DFT results

## Mg3La2Pd2 (C2/m)
mBEEF results
density of states within about 0.2 eV of the Fermi level: 0.625 states/eV per atom

## (11-20)-oriented BaLaNi2As2 surface (P-3m1), 8.2 Å slab
LDA results
density of states within about 0.2 eV of the Fermi level: 1.024 states/eV per atom

## (001)-oriented Ti2NbPt3 surface (Imma), 11.8 Å slab
PBEsol results
density of states within about 0.2 eV of the Fermi level: 1.016 states/eV per atom
largest spin moment on one atom: 0.000 μB

## BaCuSi (P4/nmm), (100) surface, 8.3 Å film
rev-vdW-DF2 results
remark: doubtful
density of states within about 0.2 eV of the Fermi level: 0.431 states/eV per atom

## Pt2Sn5 (R-3m), (10-11) surface, 3.9 Å film
r²SCAN results
density of states within about 0.2 eV of the Fermi level: 0.515 states/eV per atom

## (100)-oriented La4GaSb surface (C2/c), 12.3 Å slab
BLYP results
density of states within about 0.2 eV of the Fermi level: 1.512 states/eV per atom

## Ti3Ir2Pt, (101) film, about 11 Å thick ({301} on the underlying tetragonal axes), with Co for the outermost Ir
r²SCAN results
remark: doubtful
density of states within about 0.2 eV of the Fermi level: 0.569 states/eV per atom
spin polarisation near the Fermi level: 9.45 %
largest spin moment on one atom: 1.473 μB

## Co3PtNi2, (100) film, about 11 Å thick (on the ordered crystal's own axes), with Cu for the outermost Ni
HSE06 results
density of states within about 0.2 eV of the Fermi level: 0.245 states/eV per atom
spin polarisation near the Fermi level: 0.42 %
largest spin moment on one atom: 2.235 μB

## AuCu (Pm-3m), (110) surface, 10.8 Å film
OFR2 results
density of states within about 0.2 eV of the Fermi level: 0.339 states/eV per atom

## (110)-oriented Ba3SrCa2 surface (P4/mmm), 9.9 Å slab
r²SCAN results
density of states within about 0.2 eV of the Fermi level: 1.559 states/eV per atom

## (110)-oriented Hf4Mn surface (I4/m), 10.9 Å slab
r²SCAN results
density of states within about 0.2 eV of the Fermi level: 1.150 states/eV per atom

## V2Ni13 (P-1), (100) surface, 8.5 Å film
PBEsol results
density of states within about 0.2 eV of the Fermi level: 1.401 states/eV per atom

## LaAuGe (P-6m2), (11-20) surface, 11.0 Å film
PBEsol results
density of states within about 0.2 eV of the Fermi level: 0.596 states/eV per atom

## CaMg2Cu2, slab model of the (010) surface, ~9 Å thick, indexed on the ordered crystal's axes, outermost Mg replaced by Hg
PBEsol results
density of states within about 0.2 eV of the Fermi level: 0.548 states/eV per atom

## (110)-oriented half-Heusler MgCuSb surface (F-43m), 4.4 Å slab
r²SCAN results
density of states within about 0.2 eV of the Fermi level: 0.127 states/eV per atom

## (110)-oriented BaIrIn2 surface (Cmcm), 8.2 Å slab
HSEsol+SOC results
density of states within about 0.2 eV of the Fermi level: 0.569 states/eV per atom

## SnCoGe (F-43m), (110) surface, 18.7 Å film
HSE06 results
density of states within about 0.2 eV of the Fermi level: 0.403 states/eV per atom

## (010)-oriented SrPtZn surface (Pnma), 8.9 Å slab
PBEsol results
remark: doubtful
density of states within about 0.2 eV of the Fermi level: 0.391 states/eV per atom

## CaYCu2Ga4 (Amm2)
vdW-DF3-opt1 results
density of states within about 0.2 eV of the Fermi level: 0.323 states/eV per atom

## Cu8Sn (I4/mmm)
r²SCAN+D3(BJ) results
remark: doubtful
density of states within about 0.2 eV of the Fermi level: 0.259 states/eV per atom

## ScVSb, slab model of the (001) surface, ~13 Å thick, indexed on the ordered crystal's axes, outermost Sc replaced by Hf
PBEsol results
density of states within about 0.2 eV of the Fermi level: 0.803 states/eV per atom
spin polarisation near the Fermi level: 2.81 %
largest spin moment on one atom: 0.314 μB

## (110)-oriented V2WRh surface (P4/mmm), 8.6 Å slab
PBEsol results
density of states within about 0.2 eV of the Fermi level: 1.015 states/eV per atom

## (001)-oriented NiCu2Sn4 surface (C2/m), 15.4 Å slab
BEEF-vdW results
density of states within about 0.2 eV of the Fermi level: 0.401 states/eV per atom

## (101)-oriented TiTa4Mo5 surface (P4/mmm), 9.4 Å slab
r²SCAN+SOC results
remark: doubtful
density of states within about 0.2 eV of the Fermi level: 0.843 states/eV per atom

## (110)-oriented TaW2Mo surface (F-43m), 4.5 Å slab
HSE06 results
remark: doubtful
density of states within about 0.2 eV of the Fermi level: 0.580 states/eV per atom

## HfSbSe4 (C2/m), two-dimensional (2D) nanosheet, 1 ML
optB88-vdW results
density of states within about 0.2 eV of the Fermi level: 0.427 states/eV per atom

## (001)-oriented Y3AlSe2 surface (Immm), 12.7 Å slab
r²SCAN+rVV10 results
density of states within about 0.2 eV of the Fermi level: 0.181 states/eV per atom

## ScPdCu (Cmcm)
r²SCAN results
density of states within about 0.2 eV of the Fermi level: 0.677 states/eV per atom

## Ti3Ga, (111) film, about 9 Å thick
LDA results
density of states within about 0.2 eV of the Fermi level: 1.550 states/eV per atom

## ScAu4 (I4/m)
PBEsol results
density of states within about 0.2 eV of the Fermi level: 0.274 states/eV per atom

## (001)-oriented La3Ni3Ge2 surface (Cmcm), 7.9 Å slab
optB88-vdW results
density of states within about 0.2 eV of the Fermi level: 0.963 states/eV per atom

## ordered CuS0.5Te0.5 (P4mm), two-dimensional (2D) nanosheet, 2-layer stack
r²SCAN+D3(BJ) results
density of states within about 0.2 eV of the Fermi level: 0.637 states/eV per atom